Computed values

Within DFT (PBEsol), delta-WN in P$\bar{6}$m2 is found to have a density of states within about 0.2 eV of the Fermi level of 0.488 states/eV per atom, a mean Fermi velocity of 7.375 10⁵ m/s and an energy relative to the NiAs type structure of 109.7 meV/atom.